Calculated properties

Within DFT (PBEsol), a (11-20)-oriented slab of CuO2Br (thickness ≈ 9 Å, indices referred to the ordered cell, Ni substituted for the outermost Cu) is found to have a density of states within about 0.2 eV of the Fermi level of 0.660 states/eV per atom, a spin polarisation near the Fermi level of -0.16 % and a largest spin moment on one atom of 0.713 μB.
Within DFT (PBEsol), Pd8GaGe2(001) surface (Immm) (slab thickness = 11.6 Å) is found to have a density of states within about 0.2 eV of the Fermi level of 0.449 states/eV per atom.
A (110)-oriented slab of Sc2RuSn (thickness ≈ 9 Å, indices referred to the ordered cell, Rh substituted for the outermost Ru) was studied in DFT (PBEsol), where its density of states within about 0.2 eV of the Fermi level equals 0.757 states/eV per atom.
IrRhCoAl3(110) surface (P4mm) (slab thickness = 8.3 Å) was studied in r2SCAN+rVV10, where its density of states within about 0.2 eV of the Fermi level equals 0.361 states/eV per atom, its spin polarisation near the Fermi level equals -21.57 % and its largest spin moment on one atom equals 1.181 μB.
A (10-11) film of ZrB2 (about 13 Å thick) was studied in v2-sregTM, where its density of states within about 0.2 eV of the Fermi level equals 0.213 states/eV per atom.
Au3Ag(100) surface (I4/mmm) (slab thickness = 4.1 Å) was studied in WC, where its density of states within about 0.2 eV of the Fermi level equals 0.313 states/eV per atom.
SrCuO2(100) surface (Cmcm) (slab thickness = 3.6 Å) was studied in hybrid DFT (HSE06), where its density of states within about 0.2 eV of the Fermi level equals 0.234 states/eV per atom.
Within TASK, BaAuAgGe2(100) surface (I-4m2) (slab thickness = 9.1 Å) is found to have a density of states within about 0.2 eV of the Fermi level of 0.351 states/eV per atom.
Within DFT (LDA), TiCo2Al2 (R3m) is found to have a density of states within about 0.2 eV of the Fermi level of 1.088 states/eV per atom, a spin polarisation near the Fermi level of -7.27 % and a largest spin moment on one atom of 0.502 μB.
ZrCu2Ga (Fm-3m) was studied in rev-vdW-DF2, where its density of states within about 0.2 eV of the Fermi level equals 0.293 states/eV per atom and its mean Fermi velocity equals 7.592 10⁵ m/s.
Within DFT (PBEsol), Hf5RhSb2(100) surface (I4/mcm) (slab thickness = 10.9 Å) is found to have a density of states within about 0.2 eV of the Fermi level of 1.025 states/eV per atom.
La3In2Ga (P-3m1) was studied in hybrid DFT (HSE06), where its density of states within about 0.2 eV of the Fermi level equals 0.337 states/eV per atom.